monoclinic GaIn2As2Sb in Cm, biaxial ε_∥ = +1.6%, (100) plane / DFT-PBEsol / atomic volume 28.9 Å^3/atom
tetragonal YAgTe2 in P-4m2, at 1 GPa / PET-OMat-S (machine-learned potential) / atomic volume 36.6 Å^3/atom